Simulation summary

Task: estimate the HSE06 result for the neutral sulfur vacancy (V_S) (site 2 of 2) in ordered Ba₀.₅Sr₀.₅CuSF in P4mm (32-atom cell, from the pure elements) (remark: doubtful: it includes the strain energy of another functional's geometry).
Answer: E_f 3.4 eV

Task: estimate the MACE-MPA-0 (machine-learned potential) result for the neutral gold vacancy (V_Au) (site 2 of 4) in BiCu₄Au₈ in C2/m (26-atom cell, from the pure elements).
Answer: E_f 0.6 eV

Q: What does PBEsol give for a neutral Ga vacancy (next to 8 Ga and 4 Hf) in HfZrGa6 in P4/mmm (32-atom cell)?
A: The density of states within about 0.4 eV of the Fermi energy is 0.346 states/eV per atom.

Task: estimate the r²SCAN result for Al5InPAs5 in R3.
Answer: hole effective mass (harmonic mean over directions) 0.314 m0 and ΔH_mix relative to In₆PAs₅ (R3) and Al₆PAs₅ (R3) 6.048 meV atom⁻¹

Task: estimate the SG4 result for Zn₆Cu₅(001) surface in Immm (11.3 Å film).
Answer: density of states within about 0.2 eV of the Fermi energy 0.288 states/eV per atom

Task: estimate the MACE-MPA-0 (machine-learned potential) result for silver incorporated on the zinc sublattice (Ag_Zn) (site 1 of 3) in Zn₅Mg₂O₇ in C2/m (1 in 15).
Answer: substitution energy E_sub 2.7 eV

Task: estimate the optPBE-vdW result for Sn substituting for Ti (16-fold site) in Ti4Cu2O in Fd-3m (1 in 16).
Answer: density of states within about 0.4 eV of the Fermi energy 0.820 states/eV per atom, net magnetic moment of the simulation cell (spin only) 0.001 μ_B and maximum local spin moment 0.001 μ_B

Q: What does vdW-DF-C09 give for HfBaS₃(101̄0) surface in R3̄c (4.1 Å film)?
A: The ionization potential is 6.0 eV.

Q: What does PET-OMat-S (machine-learned potential) give for Bi₃Zn₃MgK in R3m?
A: The atomic volume is 31 A^3/atom.

Q: What does r²SCAN+D4 give for the (110) surface of Ga2Si2O7 in C2/m (4.8 Å film)?
A: The γ_surf is 0.8 J/m^2.

Task: estimate the TASK result for nickel incorporated on the cobalt sublattice (Ni_Co) in GaCoCr₂O₆ in R3 (25% Ni).
Answer: net magnetic moment of the simulation cell (spin only) 36.95 μ_B and maximum local spin moment 3.162 μ_B

Q: What does HSE06 give for palladium incorporated on the ruthenium sublattice (Pd_Ru) (next to 8 Al, 2 Co, 1 Ni and 3 Ru) in Al₆Ni₂CoRu₃ in Amm2 (1 in 6)?
A: The density of states within about 0.4 eV of the Fermi energy is 0.202 states/eV per atom.

Task: estimate the MACE-MPA-0 (machine-learned potential) result for a neutral Ti-on-Hf antisite (site 2 of 2) in Hf3TiN4 in P4/mmm (32-atom cell, from the pure elements).
Answer: E_f 0.2 eV

Q: What does r²SCAN give for NbAg₂LiSe₄ in P4̄2m?
A: The unit-cell parameter a is 6.125 angstrom and the c-axis lattice parameter is 6.369 angstrom.

Q: What does rVV10 give for a sheet of beta-TeI in C2/m (2 layers)?
A: The ionization potential is 5.8 eV.

Q: What does r²SCAN give for Ni₇Ge₂Si(100) surface in I4/mmm (3.6 Å film)?
A: The γ_surf is 1.9 J/m^2.